Computed values

Calculations on the exchange of a host Rh atom with a neighboring Rh vacancy in RhAl (rhodium aluminide) (Pm-3m) (d = 2.98 Å, Δ(x, y, z) = (1, 0, 0) in fractional coordinates) with PBEsol + a wind-force scattering model (remark: the same calculation in r2SCAN missed its lab check; the scattering model may not suit this case; its sign is often wrong in transition metals) yield an electron-wind coefficient K, the wind's effective charge times the resistivity (negative if pushed along the electron flow) (current along the jump) of 78 μΩ cm.
With optB88-vdW//rev-vdW-DF2, we obtain for cyclo[C(CCH)CHCHCHCHCH]* + * → cyclo[C(CCH)CCHCHCHCH]* + H* over Mo(110) (remark: not checked against measurements) a reaction energy (each species adsorbed separately) of 0.18 eV.
Calculations on the gas-phase dissociative ionization e⁻ + SiCl2(SMe2) → SiCl2⁺ + Me2S + 2 e⁻ with ωB97M-V//ωB97X-D3(BJ) (remark: not checked against measurements) yield a thermochemical threshold energy at 0 K of 10.34 eV.
Calculations on CH3C(O)CH2O* → CH2C(O)CH2O* + H* on Cu(111) with RPBE//rev-vdW-DF2 yield an activation barrier from the adsorbed reactant of 1.52 eV.
With r²SCAN ΔSCF on r²SCAN+rVV10 geometries, we obtain for a surface Ru atom (bonded to 2 H and 9 Ru; level with the adsorbate-free surface's top heavy atom) beside reacted CF (turned into CHF (with H from the slab, on Ru)) on (0001) surface of ruthenium with every fcc hollow occupied by one hydrogen atom (adsorbed at an areal density of 0.99/nm²) (remark: its lab check passed, but had no case like this; other products may be lower) a core-level Ru 3d5/2 binding energy (from the Fermi level, calibrated to one measured line) of 279.81 eV, a core-level Ru 3d5/2 binding-energy shift (relative to the substrate's own line) of -0.19 eV, an initial-state part of the Ru 3d5/2 shift (relative to the substrate's own line) of -0.09 eV and a final-state (screening) part of the Ru 3d5/2 shift (relative to the substrate's own line) of -0.10 eV.
Calculations on a free-standing HfO2 slab (parent phase: polar orthorhombic Pca21, orientation: (001), cation layers: 4) (polar axis ∥ c, 2 (O → 2 F)/26 Å² on each face, +/− faces defined by as-cut P) with r²SCAN+rVV10 (remark: not checked against measurements; the film left that phase as it relaxed, and what it became depends on the search) yield a mean bond length of F bound to 2 cations (at the polarization's negative face) of 2.10 Å, a mean Bader charge of F bound to 2 cations (at the polarization's negative face) of -0.74 e, a mean bond length of O bound to 3 cations (at the polarization's negative face) of 2.06 Å and a mean Bader charge of O bound to 3 cations (at the polarization's negative face) of -1.28 e.
With hybrid DFT (HSE06), we obtain for the point defect In_{Si} in zinc-blende Ge0.5Si0.5 (remark: may be too deep; not checked against measurements) a transition level above valence band (0/-1) of 0.22 eV and a transition level below conduction band (0/-1) of 0.87 eV.
Calculations on the reaction Rh(C2H4)2Cp(g) + 23/2 H2(g) → Rh(s) + 9 CH4(g) with ωB97M-V with measured sublimation enthalpies (remark: this method missed its lab check) yield a reaction enthalpy at 298 K of -10.12 eV.
With ωB97M-V//ωB97X-D3(BJ), we obtain for the gas-phase dissociative electron attachment e⁻ + SiPh(OMe)2 → Si(OMe)2 + Ph⁻ (remark: not checked against measurements) a thermochemical threshold energy at 0 K of 0.87 eV.
Calculations on the reaction Co(EtCp)2* + H* → Co(EtCp)* + EtCpH* on Si-terminated CoSi2(111) (EtCpH: 1-ethylcyclopentadiene) with harmonic transition-state theory on RPBE//rev-vdW-DF2 (remark: the path may rise further; only an estimate, as no saddle converged) yield a log10 of the forward rate constant in s⁻¹ (200 °C, per site at unit coverages) of -11.0, a log10 of the forward rate constant in s⁻¹ (300 °C, per site at unit coverages) of -6.7, a log10 of the forward rate constant in s⁻¹ (400 °C, per site at unit coverages) of -3.7 and a log10 of the backward rate constant in s⁻¹ (300 °C, per site at unit coverages) of -9.3.
Calculations on the reaction O-H* + Ru(tmm)(CO)3 → O-Ru(CO)3(tmm·H)* (Ru(tmm)(CO)3 = tricarbonyl(trimethylenemethane)ruthenium) at a full inhibitor layer of bis(dimethylamino)dimethylsilane (bound by SiMe2(NMe2)2 + H* → SiC4H12N* + C2H7N; 2.3 per nm²), less one molecule per cell, on hydroxylated m-ZrO2(-111) surface (4.5 bridging OH/nm²) (1.33 nm² supercell, gas pressure 10 Pa) with transition-state theory on ωB97M-V//r²SCAN+rVV10 (remark: not checked against measurements; with estimated vibrations) yield a log10 of the rate constant of the reaction from the adsorbed state in s⁻¹ (250 °C) of -3.2.
Calculations on the reaction HCl(g) → Cl(surface) + 1/2 H2(g) on Cl/TiN(100) with 11.2 Cl atoms nm⁻² adsorbed on the originally clean surface (0.71 nm² slab cell) with r²SCAN+rVV10 (remark: not checked against measurements; a rebuilt layer, which a real surface needn't reach) yield a mean reaction energy (from zero up to this coverage) of -1.10 eV.
Calculations on an O atom (bonded to 1 In, 1 Ga and 2 Zn; to 1 Ga and 2 Zn without the defect; 2.77 Å from the defect) at interstitial H (charge -1; as H on metal; nearest metals In at 1.8 Å, Ga at 2.0 Å, Ga at 2.6 Å, Zn at 2.8 Å and In at 3.4 Å) in amorphous phase of In-Ga-Zn-O with 5:1:3 cation stoichiometry with HSE06 on r²SCAN geometries (remark: such values missed their lab check; a learned potential made the glass; usually not the lowest form at this charge) yield a quadrupole coupling C_Q of ¹⁷O of -3.20 MHz.
With DFT (r2SCAN), we obtain for an O atom (bonded to 2 In and 2 Zn; 3.57 Å from the defect) at interstitial H (charge +1; as a hydroxyl; nearest metals Zn at 2.5 Å, In at 2.6 Å, Zn at 2.6 Å, Zn at 2.6 Å and Zn at 2.6 Å) in amorphous indium-zinc oxide (1:3 In:Zn) (remark: not checked against measurements; a learned potential made the glass; without the cell's charged background, about 0.2 eV higher per unit of positive charge; with the core hole its sign may differ) an initial-state O 1s binding-energy shift (relative to its element's mean in the defect-free film) of 0.23 eV and an initial-state O 1s binding-energy shift (relative to the same atom without the defect) of 0.09 eV.
With r²SCAN + T-matrix and Boltzmann transport, we obtain for the point defect S_{O} in tetragonal germanium dioxide (direction-averaged, at a neutral defect density of 1e20 cm^-3) (remark: this method missed its lab check) a lattice thermal conductivity at 300 K (with only the defect's mass change) of 52.2 W/(m K) and a lattice thermal conductivity at 300 K (with only the defect's force-constant change) of 41.3 W/(m K).
With DFT-PBEsol, we obtain for the band of the Ge-O stretch of OH bonded to Ge (2 modes per cell) at the reacting site before the step O-H* + Hf(NMe2)4 → O-Hf(NMe2)3* + HNMe2 on Ge(100)-(2×1), with one OH and one H on each dimer, and every OH on the same side of the row (1.3 nm² cell) (remark: not checked against measurements) an infrared intensity (per cell, field normal to the surface) of 48 km/mol.